Computed values

We ran HSEsol on Y2ZrSiO7 [Cm, no. 8] and found that its theoretical VBM–CBM gap is 6.14 eV.